With WC, we obtain for NiWSb₂ (P6₃/mmc, no. 194) an electronic density of states near the Fermi level (within about 0.2 eV) of 0.434 states/eV per atom.
With LDA, we obtain for Sn2TiTe2Se4 (C2/m) an electronic density of states near the Fermi level (within about 0.2 eV) of 0.594 states/eV per atom.
With PBEsol, we obtain for SrPdSn₂ (Cmcm, no. 63) an electronic density of states near the Fermi level (within about 0.2 eV) of 0.439 states/eV per atom, a Hill-averaged shear modulus GH of 23.47 GPa, a polycrystalline Young's modulus (Hill) of 62.66 GPa, a Poisson's ratio νH in the Hill approximation of 0.335, a longitudinal wave velocity of the polycrystalline aggregate of 3.675 km/s and a shear sound speed (polycrystalline) of 1.832 km/s.
With PBEsol, we obtain for Pd₃Co₂In₂ (C2/m, no. 12) (-1.5% (100) biaxial strain) (remark: doubtful: the average over energy may be far from the value at the Fermi level itself, and can even change the other way) an electronic density of states near the Fermi level (within about 0.2 eV) of 0.859 states/eV per atom.
Calculations on Nb₃MoAs₆ (Cm, no. 8) with r2SCAN yield an electronic density of states near the Fermi level (within about 0.2 eV) of 0.363 states/eV per atom.
Calculations on Co₃Pt₂ (P3̄m1, no. 164) (+1.5% (0001) biaxial strain) with WC yield an electronic density of states near the Fermi level (within about 0.2 eV) of 1.042 states/eV per atom, a spin polarisation near the Fermi level of -38.65 % and a maximum spin magnetic moment on a single atom of 1.878 μ_B.
Calculations on Ti₂CN (C2/m, no. 12) (under uniaxial strain of +3% in the [100] direction, other dimensions fixed) with r2SCAN yield an electronic density of states near the Fermi level (within about 0.2 eV) of 0.326 states/eV per atom, an energy difference ΔE with respect to the unstrained lattice of 14.24 meV/atom and an applied uniaxial stress (σ > 0 for tension) of 15.51 GPa.
Calculations on Hf₂Ge (I4/mcm, no. 140) (-1.6% (110) biaxial strain) with WC yield an electronic density of states near the Fermi level (within about 0.2 eV) of 0.413 states/eV per atom.
Calculations on HfNi₂Al₅ (I4/mmm, no. 139) (-3% (001) biaxial strain) with r²SCAN+rVV10 yield an electronic density of states near the Fermi level (within about 0.2 eV) of 0.258 states/eV per atom, an energy difference ΔE with respect to the unstrained lattice of 22.63 meV/atom and a mean in-plane stress σ∥ (positive = tensile) of -9.022 GPa.
Calculations on Pt4NiAl2Ge3 (Amm2) with r2SCAN yield an electronic density of states near the Fermi level (within about 0.2 eV) of 0.356 states/eV per atom.
With PBEsol, we obtain for PdAgZnAl (F4̄3m, no. 216) an electronic density of states near the Fermi level (within about 0.2 eV) of 0.273 states/eV per atom, a Fermi velocity averaged over the Fermi surface of 12.12 10⁵ m/s, a Hill-averaged shear modulus GH of 37.99 GPa, a polycrystalline Young's modulus (Hill) of 104.7 GPa, a stiffness matrix element C11 of 159.2 GPa and a stiffness matrix element C12 of 134.8 GPa.
With HSE06, we obtain for TiCo₂Ga (Fm3̄m, no. 225) (remark: doubtful) an electronic density of states near the Fermi level (within about 0.2 eV) of 0.358 states/eV per atom, a spin polarisation near the Fermi level of 7.30 % and a maximum spin magnetic moment on a single atom of 1.159 μ_B.
Calculations on Ti₃Ru₃Si₂Ge (P6̄, no. 174) with r2SCAN yield an electronic density of states near the Fermi level (within about 0.2 eV) of 0.588 states/eV per atom.
Calculations on ordered Ta₀.₈Nb₀.₂W (P4/mmm, no. 123) with mBEEF yield an electronic density of states near the Fermi level (within about 0.2 eV) of 0.631 states/eV per atom.
With PBEsol, we obtain for NiPd₄Se (C2/m, no. 12) (using the Pd₄PtSe cell parameters) an electronic density of states near the Fermi level (within about 0.2 eV) of 0.951 states/eV per atom.
Calculations on PbHgTe₂ (P4/mmm, no. 123) with HSE06 yield an electronic density of states near the Fermi level (within about 0.2 eV) of 0.354 states/eV per atom.